Computed values

cubic NpSe [Fm-3m, no. 225], (001) face, 11.4 Å thick film
functional: LDA+SOC
remark: doubtful: it includes the strain energy of another functional's geometry
surface energy γ: 1.0 J/m2

tetragonal Y$_{2}$Ni$_{4}$ZnAs$_{3}$ [P-4m2, no. 115], neutral vacancy on the Ni sublattice (site 3 of 3), 30-site supercell, all Δμ = 0 relative to the elemental phases
functional: HSE06
remark: doubtful: it includes the strain energy of another functional's geometry
formation enthalpy: 0.7 eV

tetragonal YLuCu$_{4}$O$_{8}$ [I-4, no. 82]
functional: MGGAC
magnetization M: 0.1 μB/atom

monoclinic HfTiSnSe$_{3}$S$_{3}$ [Cm, no. 8]
functional: r²SCAN+D3(BJ)
enthalpy of formation: -1.2 eV/atom

orthorhombic Cd$_{3}$S$_{2}$Te [Fdd2, no. 43], (010) face, 12.8 Å thick film
functional: r²SCAN-L
remark: doubtful: it includes the strain energy of another functional's geometry
surface energy γ: 0.3 J/m2

orthorhombic Sr$_{2}$Cu$_{4}$GeAs$_{3}$ [C222, no. 21], Hf dopant on a Sr site, substituted fraction x = 1/6
functional: HISS
DOS within ~0.4 eV of E$_{F}$: 0.134 states/eV per atom

MgLi2SiSe2S2 [C2]
functional: r2SCAN
polycrystalline longitudinal elastic wave velocity v$_{l}$: 4.964 km/s
shear sound speed (polycrystalline): 2.632 km/s
Debye temperature from elastic constants: 313.7 K

Bi2Te2Se [P21/m]
functional: PBEsol
enthalpy of formation: -0.2 eV/atom
experiment: Bi2Te2Se (R-3m): formation enthalpy -112 kJ/mol